Ni2PdCuIn8 (P422); rVV10; density of states N(E) averaged over approximately EF ± 0.4 eV 0.459 states/eV per atom
tin gold hydride SnAu2H8 (P-1), under uniaxial strain of +0.8% in the [100] direction; rev-vdW-DF2 (remark: doubtful: the average over energy may be far from the value at the Fermi level itself, and can even change the other way); density of states N(E) averaged over approximately EF ± 0.4 eV 0.057 states/eV per atom
silver zinc oxide Ag2ZnO4 (Fd-3m), same cell size and shape as Cu2ZnO4; r2SCAN (remark: doubtful: a missing or small moment may come from starting with too little spin, or none); density of states N(E) averaged over approximately EF ± 0.4 eV 0.973 states/eV per atom
tin telluride SnTe2 (Pa-3), +1.5% isotropic strain within the (111) plane; PBEsol (remark: doubtful); density of states N(E) averaged over approximately EF ± 0.4 eV 0.552 states/eV per atom